First-principles data

Compound  Case  Theory  Remark  ¹⁷O quadrupolar coupling constant C_Q [MHz]  Asymmetry parameter η of the electric field gradient tensor
amorphous InGaZnO₄  O atom (bonded to 2 In, 1 Ga and 1 Zn at 2.02 to 2.27 Å), defect-free quenched configuration #7  r²SCAN  such values missed their lab check; a learned potential made the glass  2.83  0.58